Computed values

compound & symmetry & theory & hole mass (harmonic mean over directions) [m_e] \\
\hline
Ag$_3$P$_7$Sn & P2$_1$/m, no. 11 & GLLB-SC & 0.600 \\